DFT results

Formula, Space group, Method, Band gap by QSGW with the vertex [eV], Least direct gap by QSGW with the vertex [eV], measured
GaSe (gallium monoselenide), "P2₁/c, No. 14", QSGW with the vertex, 2.37, 2.49, "GaSe (phase not stated): band gap 2.03 eV, smallest direct gap 2.11 eV (77 K, at zone centre, electroreflectance)"
Na₃Zr₂ClO₆, "Cm, No. 8", QSGW with the vertex, 6.52, 6.53, -